cesium lithium bromide Cs₃Li₂Br₅ (space group Imm2) | DFT-r2SCAN | formation energy from the elements -2.01 eV per atom
intermetallic CrFe₄Pd (space group F4̄3m) | rVV10 (remark: doubtful) | V/N 12.6 Å³ per atom